Simulation summary

A Zn atom (bonded to 4 O at 1.89 to 1.99 Å) in amorphous form of InGaZnO$_{4}$ (quenched, defect-free, sample ID 6) was studied in HSE06 on r2SCAN geometries (remark: such values missed their lab check; a learned potential made the glass), where its QCC C_Q for Zn-67 equals -18.8 MHz.